Calculated properties

Task: estimate the r2SCAN+rVV10 result for Dy6FeSb2 in P-62m.
Answer: site moments without 4f moments (Fe) -2.62 μB

Q: What does r2SCAN meta-GGA give for PuSm2Ca3N6 in C2/m, no. 12?
A: The site moments without 4f moments (Pu) is 2.33 μB.

Q: What does r2SCAN meta-GGA give for Fe2DyB2 in I4/mmm, no. 139?
A: The site moments without 4f moments (Dy) is -0.07 μB, the site moments without 4f moments (Fe) is 1.71 μB and the site moments without 4f moments (B) is -0.14 μB.

Task: estimate the r2SCAN+U result for Co2Pm5O12 in C2/m, no. 12.
Answer: site moments without 4f moments (Co) 1.13 μB